Calculated properties

With DFT (LDA), we obtain for the (110) Pt2Pd surface (I4/mmm, no. 139) (5.9 Å thick film) a mean density of states in a window of roughly ±0.2 eV centred on EF of 2.062 states/eV per atom. With vdW-DF-cx, we obtain for the (110) ScHfIr2 surface (P4/mmm, no. 123) (11.0 Å thick film) a mean density of states in a window of roughly ±0.2 eV centred on EF of 0.694 states/eV per atom.